clean Al(111) surface after addition of 14.5 O/nm², recoil ejection of O from the surface, O knocked outward at 0° to the surface normal, no atom higher, 3 O-Al bonds to the substrate, 0.83 nm² supercell at 0 K; r2SCAN molecular dynamics (remark: this method missed its lab check on differences between elements' cohesive energies); recoil energy threshold 10.9 eV; threshold recoil energy divided by the unrelaxed removal energy 1.26
H/Si(111) (initially one H atop each surface Si) with 2.6 × 10¹⁴ cm⁻² of the H replaced by Br, recoil ejection of SiBr from the surface, whole SiBr group kicked along the outward surface normal, 3 Si–Si bonds to the surface, group's Si atom 2.25 Å below the topmost atom, 1.15 nm² cell, 0 K; r2SCAN molecular dynamics (remark: this method missed its lab check on differences between elements' cohesive energies; a weaker kick already tears the group apart; the threshold for a recoil of one of its atoms alone could be quite different); recoil energy threshold 18.2 eV; threshold recoil energy divided by the unrelaxed removal energy 2.90
bare α-Al2O3 (0001) slab, recoil ejection of Al from the surface, kicked atom Al, the highest in the slab, with 3 Al-O bonds to the surface, launched at 50° to the outward surface normal, azimuth random among open directions, cell area 1.37 nm², 0 K; r2SCAN molecular dynamics (remark: not checked against measurements; it probably has to squeeze past another atom; a weaker kick sends it skimming sideways, and might free it in the end); recoil energy threshold 23.4 eV; threshold recoil energy divided by the unrelaxed removal energy 1.63
aminated monoclinic HfO2(001), with 3.8 bridging NH2 and 3.8 bridging OH per nm², then modified (added HCl: 0.9 per nm²), recoil ejection of Cl from the surface, Cl atom 0.25 Å below the topmost atom, with 1 Cl-Hf bond to the surface, recoil along the outward surface normal, 1.06 nm² cell, 0 K; r2SCAN molecular dynamics (remark: not checked against measurements; it probably comes clear as an ion, and the cost of making it neutral is counted); recoil energy threshold 6.05 eV; threshold recoil energy divided by the unrelaxed removal energy 1.09